Computed values

Crystal, Symmetry, Case, Method, Result
B5N4As, Imm2, -, vdW-DF3-opt1, mean density of states in a window of roughly ±0.2 eV centred on E_F 0.021 states/eV per atom
In3Ga2N4As, I-4m2, -, r²SCAN+D4, mean density of states in a window of roughly ±0.2 eV centred on E_F 0.110 states/eV per atom
TaMo2, Fd-3m, -, DFT-PBEsol, mean density of states in a window of roughly ±0.2 eV centred on E_F 1.063 states/eV per atom; Hill shear modulus 56.09 GPa; VRH-averaged elastic modulus E 156.6 GPa; elastic stiffness c11 305.9 GPa; elastic stiffness c12 224.0 GPa; elastic stiffness c44 69.24 GPa
PtNb2S4Se2, C2/m, "biaxial ε_∥ = -2.4%, (010) plane", GFN1-xTB (tight binding), mean density of states in a window of roughly ±0.2 eV centred on E_F 0.282 states/eV per atom
CrSn2, P6222, +0.75% biaxial strain in the (0001) plane, DFT-r2SCAN, mean density of states in a window of roughly ±0.2 eV centred on E_F 0.583 states/eV per atom; near-E_F spin polarization -2.06 %; maximum local spin moment 3.930 Bohr magnetons
MoIr8, I4/mmm, -, DFT-HSE06, mean density of states in a window of roughly ±0.2 eV centred on E_F 0.581 states/eV per atom
Ni2AgCu2Al5, C2/m, "biaxial ε_∥ = +2.4%, (010) plane", DFT-PBEsol, mean density of states in a window of roughly ±0.2 eV centred on E_F 0.299 states/eV per atom; average of the two in-plane principal stresses (tension taken as positive) 5.113 GPa
NaGeO, I4/mmm, -, DFT-HSE06, mean density of states in a window of roughly ±0.2 eV centred on E_F 0.211 states/eV per atom
CdV2Se4, C2/m, -, DFT-r2SCAN, mean density of states in a window of roughly ±0.2 eV centred on E_F 0.468 states/eV per atom
Hf3IrPdIn3, P-6, "biaxial ε_∥ = -1%, (11-20) plane", DFT-PBEsol, mean density of states in a window of roughly ±0.2 eV centred on E_F 0.416 states/eV per atom; average of the two in-plane principal stresses (tension taken as positive) -2.103 GPa
Ru2N, I41/amd, -, optB88-vdW, mean density of states in a window of roughly ±0.2 eV centred on E_F 1.251 states/eV per atom
Zr3VO, Cmcm, spin polarization neglected, DFT (LDA), mean density of states in a window of roughly ±0.2 eV centred on E_F 1.336 states/eV per atom
LaRu2FeO6, R3, +2.4% biaxial (0001) strain at constant perpendicular cell length, DFT-r2SCAN, mean density of states in a window of roughly ±0.2 eV centred on E_F 0.441 states/eV per atom; near-E_F spin polarization -99.85 %; maximum local spin moment 3.935 Bohr magnetons; strain energy E_s 18.82 meV/atom; average of the two in-plane principal stresses (tension taken as positive) 10.56 GPa
TaWMo3, Cm, "biaxial ε_∥ = -1.2%, (001) plane", DFT-PBEsol, mean density of states in a window of roughly ±0.2 eV centred on E_F 0.468 states/eV per atom; strain energy E_s 6.026 meV/atom; average of the two in-plane principal stresses (tension taken as positive) -4.877 GPa
Sr2RuCuZn6, C2/m, "biaxial ε_∥ = +2%, (001) plane", BEEF-vdW, mean density of states in a window of roughly ±0.2 eV centred on E_F 0.436 states/eV per atom; strain energy E_s 2.556 meV/atom; average of the two in-plane principal stresses (tension taken as positive) 0.844 GPa
AuNiS2, P2/c, -, DFT-PBEsol, mean density of states in a window of roughly ±0.2 eV centred on E_F 0.549 states/eV per atom; Hill shear modulus 32.89 GPa; VRH-averaged elastic modulus E 89.75 GPa; Poisson's ratio (Voigt–Reuss–Hill average) 0.364; longitudinal wave velocity of the polycrystalline aggregate 4.366 km s⁻¹; polycrystalline transverse sound velocity 2.016 km s⁻¹
Fe6CoPt2Ni, P4mm, pressurized to 2.5 GPa, TM, mean density of states in a window of roughly ±0.2 eV centred on E_F 0.702 states/eV per atom; near-E_F spin polarization -51.77 %; maximum local spin moment 3.034 Bohr magnetons
Cu3BiO6, Cmmm, -, DFT-r2SCAN, mean density of states in a window of roughly ±0.2 eV centred on E_F 0.860 states/eV per atom
HfFePtSi2, I-4m2, -, DFT (LDA), mean density of states in a window of roughly ±0.2 eV centred on E_F 0.435 states/eV per atom
Ca2Ni3, P-3m1, on the lattice of Sr2Ni3, DFT-r2SCAN, mean density of states in a window of roughly ±0.2 eV centred on E_F 0.892 states/eV per atom
Ga5Sn2, C2/m, -, DFT-r2SCAN, mean density of states in a window of roughly ±0.2 eV centred on E_F 0.379 states/eV per atom
TiZr3Co4, Pmmm, -, DFT-PBEsol, mean density of states in a window of roughly ±0.2 eV centred on E_F 1.116 states/eV per atom
TiNb2Ru4Al, R-3m, "biaxial ε_∥ = -1%, (0001) plane", r²SCAN+D3(BJ)-ATM, mean density of states in a window of roughly ±0.2 eV centred on E_F 0.312 states/eV per atom; strain energy E_s 3.969 meV/atom; average of the two in-plane principal stresses (tension taken as positive) -4.372 GPa
Fe2In3, P-3m1, +2% biaxial (0001) strain at constant perpendicular cell length, DFT-HSE06, mean density of states in a window of roughly ±0.2 eV centred on E_F 0.279 states/eV per atom; near-E_F spin polarization -0.37 %; maximum local spin moment 3.079 Bohr magnetons; strain energy E_s 10.57 meV/atom; average of the two in-plane principal stresses (tension taken as positive) 2.456 GPa
FeCo4Ni2Pd, Pm, -, DFT-PBEsol, mean density of states in a window of roughly ±0.2 eV centred on E_F 1.034 states/eV per atom; near-E_F spin polarization -70.31 %; maximum local spin moment 2.606 Bohr magnetons
Co2Ni3Al3, Amm2, pressurized to 10 GPa, DFT-PBEsol, mean density of states in a window of roughly ±0.2 eV centred on E_F 0.665 states/eV per atom; near-E_F spin polarization -48.81 %; maximum local spin moment 0.659 Bohr magnetons
TaPt, Pm-3m, -, WC, mean density of states in a window of roughly ±0.2 eV centred on E_F 1.345 states/eV per atom; Fermi-surface average of v_F 4.481 10⁵ m/s
CaSc2Ni, P4/mmm, -, DFT-r2SCAN, mean density of states in a window of roughly ±0.2 eV centred on E_F 1.035 states/eV per atom; Fermi-surface average of v_F 3.166 10⁵ m/s
Ni3Cu2Al, C2/m, -, DFT (LDA), mean density of states in a window of roughly ±0.2 eV centred on E_F 0.468 states/eV per atom
AuCuIn2O2Se2, P-4m2, -, DFT-r2SCAN, mean density of states in a window of roughly ±0.2 eV centred on E_F 0.192 states/eV per atom
BaPdBiO6, P312, -, mTASK, mean density of states in a window of roughly ±0.2 eV centred on E_F 1.014 states/eV per atom
InB3P4, P-4m2, -, DFT (LDA), mean density of states in a window of roughly ±0.2 eV centred on E_F 0.080 states/eV per atom